Ra2CaWO6 (Fm-3m) / PET-MAD-S 1.6 (machine-learned potential) / bulk elastic modulus 90 GPa
magnesium cadmium selenide MgCd₃Se₄ (P3m1), neutral V_Mg defect, 32 atoms per supercell / LAK / M_tot per cell 2 μB / maximum site-projected spin moment 0.401 μB
magnesium aluminum oxide MgAl₂O₄ (I4₁/amd), H_O defect, 1 out of 16 / RS-DDH / calculated largest energy gap near the Fermi level 4.827 eV / calculated ε(lowest unoccupied) − ε(highest occupied) 2.888 eV / M_tot per cell 1 μB / maximum site-projected spin moment 0.133 μB
platinum nickel silicide Pt₇NiSi₈ (Pm), Au_Pt defect (site 7 of 7), 1 out of 14 / hybrid DFT (HSE06) / electronic density of states near the Fermi level (within about 0.4 eV) 0.216 states/eV per atom
scandium niobium germanide ScNbGe (I4/mmm), (001) facet, d_slab = 14.8 Å / DFT (PBEsol) / specific surface energy 1.09 J m⁻²
orthorhombic CuGeO₃, two-dimensional crystal, layer number N = 1 / LDA+U (remark: not the ground state) / conduction band minimum below the vacuum level 6.19 eV
indium gallium phosphide In₄Ga₃P₇ (R3m) / DFT (r2SCAN) / a 4.037 Å / lattice constant c 69.55 Å
indium gallium aluminum antimonide InGa₄Al₃Sb₈ (R3m) / TM / calculated largest energy gap near the Fermi level 0.285 eV / calculated ε(lowest unoccupied) − ε(highest occupied) 0.285 eV
intermetallic LaYAgZn (P4mm), Zr_Y defect, 1 out of 8 / DFT (r2SCAN) / substitutional energy 0.78 eV
cobalt selenide Co₂Se₃, slab model of the (0001) surface, roughly 10 angstroms thick / DFT (PBEsol) (remark: doubtful: the cells may differ in a second way, such as a distortion that only some of them made, so their differences needn't come from the stated change) / average nearest-neighbor distance 2.260 Å / geometric thickness (center to center of the outermost atoms) 8.876 Å
intermetallic Ca₅InGa₂ (Fmmm), neutral Ca_In defect, 32 atoms per supercell / BEEF-vdW / electronic density of states near the Fermi level (within about 0.4 eV) 0.875 states/eV per atom
strontium zirconium oxide SrZrO₃ (Pnma), Bi_Zr defect, 1 out of 8 / B3PW91 (remark: doubtful) / M_tot per cell 0.500 μB / maximum site-projected spin moment 0.107 μB
cadmium mercury telluride Cd₂HgTe₃ (Imm2), (100) facet, d_slab = 9.2 Å / hybrid DFT (HSE06) / specific surface energy 0.19 J m⁻²
intermetallic Rh₅Ni₄(001) slab (I4/mmm), d_slab = 7.3 Å / DFT (r2SCAN) (remark: doubtful) / magnetic moment per atom 0.98 Bohr magnetons per atom
Cs₂TaClBr₅ (I4mm) / optB86b-vdW / electronic density of states near the Fermi level (within about 0.4 eV) 0.795 states/eV per atom
Pb₂ZnO₂Cl₂ (C2/m), two-dimensional crystal, 2-layer slab / r²SCAN+rVV10 / average nearest-neighbor distance 2.240 Å / geometric thickness (center to center of the outermost atoms) 10.04 Å / average interlayer spacing 6.405 Å